First-principles data

* 4H-SiC (P6_3mc), Be-on-C substitution, 4H polytype, charge -1, C1 but nearly C3v symmetry, atom: the defect's Be, with 4 Si as neighbours: r²SCAN Einstein frequency along the stiffest axis (all other atoms fixed) 816 cm⁻¹, Einstein-oscillator wavenumber ν̃_E for one atom vibrating along its second-stiffest axis in an otherwise rigid lattice 774 cm⁻¹, ν̃_E (softest axis, all other atoms fixed) 664 cm⁻¹